According to r²SCAN, Pt₂PdNiSi₄ (space group Pm, No. 6) (at 16 GPa) has a calculated band gap Eg of 0.00 eV.